First-principles data

## ordered Ga$_{0.2}$Al$_{0.8}$N (R3m, rhombohedral), temperature: 300, grain: 20
Boltzmann equation in PET-MAD, on a structure that the potential relaxed and DFT didn't results
relative coherence contribution to the lattice thermal conductivity at 300 K (BTE, machine-learned potential): 0.00 %
four-phonon scattering fraction for heat-carrying phonons at 300 K (BTE, MLIP): 2.0 %
phonon mean-free-path at a normalised accumulated thermal conductivity of 0.5 at 300 K (Peierls–Boltzmann equation, ML interatomic potential): 138.8 nm
a-axis lattice thermal conductivity at 300 K (BTE, machine-learned potential): 166.86 W/(m K)
κ$_L$ along b at 300 K (BTE, MLIP): 166.86 W/(m K)
κ$_L$ along c at 300 K (MLIP-BTE): 64.85 W/(m K)

## ordered Rb$_{0.5}$K$_{0.5}$GaO$_2$ (Pbca, orthorhombic), temperature: 300
Boltzmann equation in PET-MAD, on a structure that the potential relaxed and DFT didn't results
MLIP-BTE ⟨κ$_{lat}$⟩ at 300 K: 1.61 W/(m K)
average isotopically pure lattice thermal conductivity at 300 K (BTE, machine-learning potential): 1.61 W/(m K)
mean relative phonon linewidth at 300 K (BTE, machine-learning potential): 3.96 %
four-phonon scattering fraction for heat-carrying phonons at 300 K (BTE, MLIP): 14.0 %
phonon mean-free-path at a normalised accumulated thermal conductivity of 0.5 at 300 K (Peierls–Boltzmann equation, ML interatomic potential): 16.5 nm